Simulation summary

DFT-r2SCAN predicts that the Cu37Ga9Si6(10-10) surface (P3, No. 143) has a γ_surf of 1.11 J/m2.

DFT-r2SCAN predicts that the (101) surface of Sr6CaBi2F10 (I4/mmm) has a γ_surf of 0.61 J/m2.

DFT-r2SCAN predicts that the (110) facet of Tl2WO3(TeO3) (P213, No. 198) has a γ_surf of 0.27 J/m2.

DFT-r2SCAN gives the D022 TaNi3(001) surface (I4/mmm, No. 139) (spin polarization neglected) a γ_surf of 2.79 J/m2.